Computed values

Formula & Method & Energy relative to the NiAs type structure [meV/atom] \\
\hline
δ1-MoN & PET-OMAD-S (machine-learned potential) & 90.07 \\